Simulation summary

compound & symmetry & case & theory & remark & result & experimental value \\
\hline
S1 Te1 W1 & R3m, no. 160 & +1% biaxial strain in (0001), no Poisson relaxation & HSE06@PBE & - & calculated E$_{gap}$ 0.87 eV & - \\
CuVTeSe & Pmm2 & - & PBE+U & - & total magnetic moment per atom 0.50 μB/atom & - \\
4H-ZnS & P63mc & +4.5% shear strain between [11-20] and [1-100] & GGA-PBEsol & - & strain-induced change in total energy 4.090 meV/atom; stress in shear 1.513 GPa & - \\
CsCl-type SiRu & Pm-3m & - & optB88-vdW & - & polycrystalline P-wave velocity 6.566 km s⁻¹; polycrystalline transverse sound velocity 3.313 km s⁻¹; elastic Debye temperature θ$_{D}$ 472.1 K & - \\
Rh1 Ru5 & P$\bar{3}$m1, no. 164 & - & PBE+SOC & - & density of states within about 0.4 eV of the Fermi energy 0.950 states/eV per atom & - \\
sodium yttrium sulfide (NaYS$_{2}$) & R$\bar{3}$m, no. 166 & - & GGA-PBE & - & a 3.983 Å; length of lattice vector c 20.04 Å; density 3.185 g/cm³; ⟨d$_{NN}$⟩ 2.799 Å & a = 3.968, c = 19.89 Å (α-NaFeO2 type, X-ray diffraction) \\
HfWO4 & P4/mmm & - & MACE-MPA-0 (machine-learned potential) & without LO-TO splitting & highest-frequency Γ mode without LO–TO splitting 600 1/cm & - \\
Ge1 Si5 & P3m1, no. 156 & - & r²SCAN & - & elastic Debye temperature θ$_{D}$ 580.7 K & - \\